B3LYP-D4/C-PCM run on the second transition state in the aqueous cleavage of the Ge-Te bond of GeH2(OH)-TeGeH3 (a cluster model of GeTe) by acid hydrolysis with H3O⁺, 3 further explicit waters, etchant at 1 mol/L, direct path with no adduct; at this point: Ge-O forms and Ge-Te breaks finished: interatomic distance r(Ge-Te) for the bond to the departing group = 2.701 Å, absolute value of the imaginary frequency = 41 1/cm, internuclear distance of the nascent Ge–O bond = 2.912 Å, ∠(incoming group···central atom–leaving group) = 176 deg